At the DFT (PBEsol) level, a slab cut parallel to the (11$\bar{2}$0) plane of BeZrB (slab thickness of about 8 Å, indexed in the ordered cell, Be atoms nearest the surface replaced with Ga) shows an electron work function of 4.5 eV.
At the DFT (PBEsol) level, the (110) surface of Ti2CuAl (space group Pmmm) (9.2 Å film) shows an electron work function of 4.4 eV.
According to DFT (r2SCAN), ordered Ge$_{0.625}$Si$_{0.375}$ (space group P3m1) has an a-axis lattice constant of 3.935 Å and a lattice parameter c of 12.90 Å.
According to PET-OMAD-S (machine-learned potential), the (11$\bar{2}$0) WC-type NbN surface (7.4-Å-thick slab) has a surface energy γ of 2.8 J m⁻².
At the DFT (PBE) level, FeBr$_3$ (space group R$\bar{3}$) shows a magnetic moment of 1.2 Bohr magnetons per atom.
At the DFT (PBEsol) level, the (010) ZrS$_2$ surface (space group P2$_1$/c) (6.3-Å-thick slab) shows a computed VBM–CBM gap of 0.8 eV. When bulk ZrS2 (phase not stated) is measured, the band gap is 1.7 eV (bulk).
At the PBE+D3(BJ) level, 1T-SnSSe shows a hole effective mass (harmonic mean over directions) of 0.688 m_e.
According to DFT (PBE), the (001) surface of ferrite (Fe) (9.9-Å-thick slab) has a DOS within ~0.2 eV of E$_F$ of 1.152 states/eV per atom, a spin polarization ratio near the Fermi energy of -13.22 % and a highest spin magnetic moment among all atomic sites of 2.922 μ_B.